{"compound": "monoclinic CaP4", "space_group": "P21/c", "system": "(010)-oriented surface, 7.7 Å slab", "method": "r2SCAN+D3(BJ)-ATM", "electron affinity [eV]": 3.55}
{"compound": "trigonal ThCs2I6", "space_group": "P-3m1", "system": "(10-10)-oriented surface, 21.7 Å slab", "method": "r2SCAN+rVV10", "electron affinity [eV]": 2.32}
{"compound": "orthorhombic VPbO3Cl", "space_group": "Pnma", "system": "(001)-oriented surface, 7.1 Å slab", "method": "r2SCAN meta-GGA", "electron affinity [eV]": 5.07}
{"compound": "RuMgO4", "system": "(001) thin film, ~8 Å slab cut parallel to the {101} planes of the tetragonal parent structure", "method": "HSE06 hybrid DFT", "remark": "doubtful", "electron affinity [eV]": 5.85}
{"compound": "rhombohedral KO3I", "system": "(11-20)-oriented surface, 6.2 Å slab", "method": "r2SCAN meta-GGA", "electron affinity [eV]": 2.54}
{"compound": "tetragonal Cd3BeTe4", "space_group": "I-42m", "system": "(100)-oriented surface, 9.4 Å slab", "method": "r2SCAN meta-GGA", "electron affinity [eV]": 4.65}
{"compound": "monoclinic HgGeSe", "space_group": "P21/m", "system": "(010)-oriented surface, 7.9 Å slab", "method": "DFT-LDA", "electron affinity [eV]": 4.25}
{"compound": "monoclinic ordered InGa0.5Al0.5Se3", "space_group": "C2/c", "system": "(001)-oriented surface, 10.5 Å slab", "method": "TASK", "electron affinity [eV]": 3.85}
{"compound": "tetragonal ordered BeSn0.5Si0.5P2", "space_group": "I-4", "system": "(100)-oriented surface, 5.2 Å slab", "method": "DFT (PBEsol)", "electron affinity [eV]": 4.63}
{"compound": "MgBeZnTe3", "space_group": "P3m1", "system": "(11-20) surface, 10.6 Å film", "method": "MS0", "electron affinity [eV]": 3.17}
{"compound": "VZnAgO4", "system": "(100) thin film, approximately 8 Å thick, with S on the outermost O sites", "method": "DFT-LDA", "electron affinity [eV]": 5.00}
{"compound": "Cs2HgF4", "space_group": "I4/mmm", "system": "(001) surface, 14.2 Å film", "method": "r2SCAN meta-GGA", "electron affinity [eV]": 2.59}
{"compound": "rhombohedral ordered Sn0.25Ge0.75Se0.75Te0.25", "space_group": "R3m", "system": "(11-20)-oriented surface, 4.0 Å slab", "method": "HSE06 hybrid DFT", "electron affinity [eV]": 3.72}
{"compound": "SrSn2Se3", "system": "(010) film, about 11 Å thick (on the ordered crystal's own axes), with Te for the outermost Se", "method": "WC", "electron affinity [eV]": 3.94}
{"compound": "fluorite calcium fluoride", "system": "(311)-oriented surface, 9.8 Å slab", "method": "SG4", "electron affinity [eV]": 1.31}
{"compound": "trigonal ScAcTeO6", "space_group": "P312", "system": "(11-20)-oriented surface, 10.7 Å slab", "method": "DFT-LDA", "electron affinity [eV]": 4.42}
{"compound": "tetragonal MgK2GeSe4", "space_group": "I-42m", "system": "(100)-oriented surface, 11.9 Å slab", "method": "TM", "electron affinity [eV]": 3.45}
{"compound": "trigonal ZrTl2F6", "space_group": "P-3m1", "system": "(10-10)-oriented surface, 10.5 Å slab", "method": "AM05", "electron affinity [eV]": 1.93}
{"compound": "KCuO2", "space_group": "Cmcm", "system": "(100) surface, 11.2 Å film", "method": "DFT (PBEsol)", "electron affinity [eV]": 3.60}
{"compound": "trigonal Zn2SrP2", "space_group": "P-3m1", "system": "(11-20)-oriented surface, 8.1 Å slab", "method": "HLE16", "electron affinity [eV]": 2.75}
{"compound": "triclinic AlCdCl4", "space_group": "P-1", "system": "2D sheet, 1L", "method": "r2SCAN+rVV10", "electron affinity [eV]": 3.26}
{"compound": "LiNbO3-type magnesium metastannate", "system": "(11-20)-oriented surface, 10.5 Å slab", "method": "HSE06 hybrid DFT", "electron affinity [eV]": 5.04}
{"compound": "tetragonal PdRb2H4", "space_group": "P42/mnm", "system": "(100)-oriented surface, 11.6 Å slab", "method": "HISS", "electron affinity [eV]": 1.05}
{"compound": "rhombohedral Cd2Mg2KAs3", "space_group": "R-3m", "system": "(11-20)-oriented surface, 11.0 Å slab", "method": "DFT-LDA", "electron affinity [eV]": 3.92}